InAl4Sb5 (Imm2) | r2SCAN+rVV10 | volume: 30 A^3/atom
palladinite (palladium monoxide) | hybrid DFT (HSE06) | net magnetic moment μ: 0.0 μB/atom